## amorphous InGaZnO4, In atom (bonded to 5 O; 2.06 Å from the defect) at an O vacancy (charge +2; the missing O was bonded to 1 In, 1 Ga and 1 Zn; nearest metals In at 2.1 Å, Ga at 2.3 Å, Zn at 2.4 Å, In at 3.0 Å and In at 3.4 Å)
LAK on r2SCAN geometries results
remark: such values missed their lab check, which had only other elements; a learned potential made the glass
nuclear quadrupole interaction constant C_Q(¹¹⁵In): -75 MHz